We ran HISS on a complex of one oxygen vacancy and 2 hydrogen atoms near the interface of amorphous SiO2 on single-layer MoS2 (1.8 Å into the amorphous SiO2 from interface 1) (remark: one site in one model; one charge is only metastable; the passivant doesn't stay bonded at the defect; the same calculation in HSE06 missed its lab check) and found that its ε(+2/0) − E_VBM (monolayer MoS2) is -1.04 eV.
When a near-interface oxygen interstitial in a-Al2O3/ML-MoS2 (5.5 Å into the amorphous Al2O3 from interface 1, bonded to 2 Al + 1 O at charge +1, bonded to 3 Al at charge -2) is calculated with HISS (remark: one site in one model; a metastable level in HSE06; not converged with the cell's size; its depth differs with its charge; the same calculation in HSE06 missed its lab check), the ε(-1/-2) − E_VBM (monolayer MoS2) is 0.98 eV.
We ran HISS on a near-interface oxygen interstitial in a-HfO2/ML-MoS2 (0.4 Å into the monolayer MoS2 from interface 1, bonded to 3 Hf at charge +1, bonded to 3 Hf at charge -2) (remark: one site in one model; includes a wider rearrangement of the stack; the defect moves or rebonds away from this site; not converged with the cell's size; its depth differs with its charge; the same calculation in HSE06 missed its lab check) and found that its ε(0/-2) − E_VBM (monolayer MoS2) is 1.95 eV.